Computed values

| Compound | System | Functional | Remark | Thermochemical threshold energy at 0 K [eV] |
|---|---|---|---|---|
| electron-impact ion-pair formation from gas-phase GaH(NH2)2 yielding GaH(NH2)⁺ and NH2⁻ | - | PBE0-D3(BJ)//ωB97X-D3(BJ) | not checked against measurements | 10.02 |
| gas-phase dissociative electron attachment e⁻ + Ru(EtCp)Et(CO) → Ru(EtCp)Et⁻ + CO | - | r2SCAN-D4//ωB97X-D3(BJ) | not checked against measurements | 2.07 |
| dissociative electron attachment to gas-phase C2HCl3 yielding Cl⁻ and CHClCCl | parent molecule: trichloroethylene | r2SCAN-D4//ωB97X-D3(BJ) | not checked against measurements | 0.09 |
| SrI⁺ + I + 2e⁻ channel in electron ionization of gaseous SrI2 | - | PBE0-D3(BJ)//ωB97X-D3(BJ) | not checked against measurements | 9.22 |